DFT results

Within RPBE, P interfacial diffusion along the coincidence boundary between Ir(111) and 3C-SiC(111) terminated by Si (4:3 heterointerface supercell, azimuthal angle 30°, misfit strain of 1.9% and 1.9% accommodated in SiC) (remark: the same calculation in r2SCAN missed its lab check; an idealized interface) is found to have an energy of substitutional P above the most favourable P configuration there of 0.00 eV, an E(P_Ir + V_Ir pair) − E(most stable P state there) of 0.85 eV and a ΔE of the P interstitial or interstitialcy vs. the most stable P configuration there of 1.53 eV. Within DFT-PBEsol, P diffusion along the Σ11 (113)[1-10] symmetric tilt grain boundary in fcc Cu (remark: the same calculation in r2SCAN missed its lab check) is found to have an energy of substitutional P above the most favourable P configuration there of 0.00 eV, an E(P_Cu + V_Cu pair) − E(most stable P state there) of 0.88 eV and a ΔE of the P interstitial or interstitialcy vs. the most stable P configuration there of 0.74 eV.